Computed values

At the SevenNet-l3i5 (machine-learned potential) level, Cd2 Hf1 O6 Zr1 (#225) shows an atomic volume of 14 Å³ per atom. At the r2SCAN level, Si1 Sn1 (#44) shows an atomic volume of 29 Å³ per atom. At the PBE level, B1 Br4 In1 S1 (#216) shows an atomic volume of 33 Å³ per atom. According to PBEsol, Ag3 Cu3 Sn2 (#25) (biaxial ε_∥ = +2%, (001) plane) has an atomic volume of 16 Å³ per atom.